Calculated properties

With G0W0@PBEsol, we obtain for Co3B (space group I-4) a lifetime of electrons at 2 eV by G0W0 from PBEsol of 2.8 fs, an inelastic mean free path of electrons at 2 eV by G0W0 from PBEsol of 0.9 nm, an inelastic mean free path of electrons at 5 eV by G0W0 from PBEsol of 0.4 nm, a lifetime of holes at 2 eV by G0W0 from PBEsol of 2.2 fs, an inelastic mean free path of holes at 2 eV by G0W0 from PBEsol of 0.2 nm and a ratio of majority to minority electrons' paths at 2 eV by G0W0 from PBEsol of 4.4.
With G0W0@PBEsol, we obtain for CrNb3S6 (space group P6_322) a lifetime of electrons at 2 eV by G0W0 from PBEsol of 5.8 fs, an inelastic mean free path of electrons at 2 eV by G0W0 from PBEsol of 0.8 nm, an inelastic mean free path of electrons at 5 eV by G0W0 from PBEsol of 0.9 nm, a lifetime of holes at 2 eV by G0W0 from PBEsol of 4.7 fs, an inelastic mean free path of holes at 2 eV by G0W0 from PBEsol of 0.8 nm and a ratio of majority to minority electrons' paths at 2 eV by G0W0 from PBEsol of 1.9.
Calculations on Hf2InC MAX phase (space group P6_3/mmc) (start: PBEsol) with G0W0@PBEsol yield a lifetime of electrons at 2 eV by G0W0 from PBEsol of 10.5 fs, an inelastic mean free path of electrons at 2 eV by G0W0 from PBEsol of 6.0 nm, a lifetime of holes at 2 eV by G0W0 from PBEsol of 6.8 fs, an inelastic mean free path of holes at 2 eV by G0W0 from PBEsol of 2.7 nm and an inelastic mean free path of electrons at 5 eV by G0W0 from PBEsol of 0.9 nm.
With G0W0@PBEsol, we obtain for Pt2AuZn4 (space group Cmmm) (start: PBEsol) a lifetime of electrons at 2 eV by G0W0 from PBEsol of 9.6 fs, an inelastic mean free path of electrons at 2 eV by G0W0 from PBEsol of 9.2 nm, a lifetime of holes at 2 eV by G0W0 from PBEsol of 12.1 fs, an inelastic mean free path of holes at 2 eV by G0W0 from PBEsol of 4.3 nm and an inelastic mean free path of electrons at 5 eV by G0W0 from PBEsol of 3.13 nm.